Simulation summary

Within r2SCAN+rVV10, P-6m2 WC(11-20) on Cmcm MgTi2O5(001), fit 2 (remark: this method failed a lab check: work of separation) is found to have a work per unit area to separate the interface into two free surfaces of 1.67 J/m².

Within r2SCAN+rVV10, the rhombohedral CrI₃(0001)/rhombohedral RbLuSe₂(0001) interface is found to have a work per unit area to separate the interface into two free surfaces of 0.391 J/m², a smallest cross-interface atomic separation of 3.68 angstrom and a potential step due to the interface dipole of 3.49 eV.

F-43m GaSb(110) on I-42d ZnSnSb2(110) was studied in r2SCAN+rVV10, where its work per unit area to separate the interface into two free surfaces equals 1.31 J/m², its smallest cross-interface atomic separation equals 2.62 angstrom and its potential step due to the interface dipole equals -0.0108 eV.

the fcc Al(110)/monoclinic ScAl₃N₄(010) [wurtzite (11-20)] interface, coincidence cell 2 was studied in r2SCAN+rVV10 (remark: this method failed a lab check: work of separation), where its work per unit area to separate the interface into two free surfaces equals 1.72 J/m².

Within r2SCAN+rVV10, the cubic TiRu(111)/bcc W(111) interface, coincidence cell 3 is found to have a work per unit area to separate the interface into two free surfaces of 7.15 J/m², a smallest cross-interface atomic separation of 2.62 angstrom and a contact potential difference V_CPD of 0.0384 eV.

the orthorhombic InGaN₂(100) [wurtzite (11-20)]/tetragonal BaWO₄(001) interface was studied in r2SCAN+rVV10, where its work per unit area to separate the interface into two free surfaces equals 1.43 J/m², its smallest cross-interface atomic separation equals 2.00 angstrom and its potential step due to the interface dipole equals 1.16 eV.

the orthorhombic ScSi(001)/cubic Cu₃Au(110) interface, coincidence cell 2 was studied in r2SCAN+rVV10, where its work per unit area to separate the interface into two free surfaces equals 2.95 J/m², its smallest cross-interface atomic separation equals 2.29 angstrom and its contact potential difference V_CPD equals -1.11 eV.

Within r2SCAN+rVV10, the hexagonal TaB₂(0001)/tetragonal Ti₂N(210) interface is found to have a work per unit area to separate the interface into two free surfaces of 5.40 J/m², a smallest cross-interface atomic separation of 2.27 angstrom and a contact potential difference V_CPD of 2.20 eV.

Within r2SCAN+rVV10, the orthorhombic Cd₂GeAs₄(001)/cubic LaAlO₃(100) interface is found to have a work per unit area to separate the interface into two free surfaces of 1.33 J/m², a smallest cross-interface atomic separation of 2.13 angstrom and a potential step due to the interface dipole of 1.69 eV.

Within r2SCAN+rVV10, the perovskite YScO₃(001)/cubic BAs(110) interface is found to have a work per unit area to separate the interface into two free surfaces of 2.45 J/m², a smallest cross-interface atomic separation of 1.43 angstrom and a potential step due to the interface dipole of -3.44 eV.

the tetragonal SnO₂(100)/CaFe2O4-type SrIn₂O₄(001) interface was studied in r2SCAN+rVV10, where its work per unit area to separate the interface into two free surfaces equals 1.72 J/m², its smallest cross-interface atomic separation equals 2.02 angstrom and its potential step due to the interface dipole equals 1.13 eV.

the hexagonal Mg(101̄1)/delafossite CuCrO₂(11̄02) interface was studied in r2SCAN+rVV10 (remark: this method failed a lab check: work of separation), where its work per unit area to separate the interface into two free surfaces equals 1.45 J/m².